compound  case  theory  remark  initial-state O 1s binding energy relative to the average for oxygen in the defect-free film [eV]  change in the atom's initial-state O 1s binding energy on introducing the defect [eV]
amorphous GaZnO_x (Ga/Zn = 1/1)  O atom (bonded to 1 Ga and 2 Zn; 3.17 Å from the defect) at an O vacancy (charge +2; the missing O was bonded to 4 Zn; nearest metals Zn at 1.8 Å, Zn at 2.1 Å, Zn at 2.4 Å, Zn at 2.5 Å and Ga at 3.0 Å)  DFT (r2SCAN)  not checked against measurements; a learned potential made the glass; without the cell's charged background, about 0.2 eV higher per unit of positive charge; with the core hole its sign may differ  -0.41  0.00
amorphous InGaO_x (In/Ga = 1/2)  O atom (bonded to 1 In and 2 Ga; 2.14 Å from the defect) at interstitial H (charge +1; as a hydroxyl; nearest metals Ga at 2.4 Å, Ga at 2.4 Å, Ga at 3.0 Å, Ga at 3.1 Å and In at 3.4 Å)  DFT (r2SCAN)  not checked against measurements; a learned potential made the glass; without the cell's charged background, about 0.2 eV higher per unit of positive charge; with the core hole its sign may differ  -0.05  0.35